Computed values

HSE06 with spin-orbit coupling run on Zn16Ga8AsO16N7 (Pm) finished: HSE06 Rashba fraction of the CBM spin texture = 0.00 %, HSE06 VBM valley splitting = 0.000 meV, HSE06 lowest direct band gap minus fundamental band gap, both including spin–orbit coupling = 0.03 eV
HSE06 with spin-orbit coupling run on CdGa4P4S (R3m) finished: HSE06 Rashba fraction of the CBM spin texture = 0.00 %, HSE06 VBM valley splitting = 0.000 meV, HSE06 lowest direct band gap minus fundamental band gap, both including spin–orbit coupling = 0.00 eV
HSE06 with spin-orbit coupling run on PbMg15Ta8N24 (P1) finished: HSE06 Rashba fraction of the CBM spin texture = 12 %, HSE06 single-axis weight of the spin polarisation at the bottom of the conduction band = 98 %, HSE06-calculated overall uniaxial share of spin polarisation at the conduction band edge = 87 %, HSE06 VBM valley splitting = 0.000 meV, HSE06 lowest direct band gap minus fundamental band gap, both including spin–orbit coupling = 0.05 eV
HSE06 with spin-orbit coupling run on Cd2ZnTe3 (Cc) finished: HSE06 Rashba fraction of the CBM spin texture = 0.00 %, HSE06 VBM valley splitting = 0.000 meV, HSE06 lowest direct band gap minus fundamental band gap, both including spin–orbit coupling = 0.00 eV